{"compound": "Al₇Ni", "space_group": "Fm3̄m", "method": "LDA", "remark": "doubtful: the k-mesh, or the interpolation on it, may be too coarse", "density of states within about 0.2 eV of the Fermi level [states/eV per atom]": 0.464}
{"compound": "V2Cr3", "space_group": "I4/mmm", "system": "+1% biaxial strain in the (110) plane", "method": "PBEsol", "density of states within about 0.2 eV of the Fermi level [states/eV per atom]": 0.648, "energy relative to the unstrained cell [meV/atom]": 2.638, "mean in-plane stress, positive in tension [GPa]": 3.411}
{"compound": "Ge₂NbSi₂Ti₃", "space_group": "Pm", "method": "PBEsol", "density of states within about 0.2 eV of the Fermi level [states/eV per atom]": 0.544, "shear modulus (Hill average) [GPa]": 82.31, "Young's modulus (Hill average) [GPa]": 209.9, "Poisson's ratio (Hill average)": 0.275, "longitudinal speed of sound in a polycrystal [km/s]": 6.665, "transverse speed of sound in a polycrystal [km/s]": 3.713}
{"compound": "Ge₂NbTaZr₂", "space_group": "Immm", "system": "(001) plane strained biaxially by -3%", "method": "HISS", "density of states within about 0.2 eV of the Fermi level [states/eV per atom]": 0.305, "energy relative to the unstrained cell [meV/atom]": 40.02, "mean in-plane stress, positive in tension [GPa]": -12.24}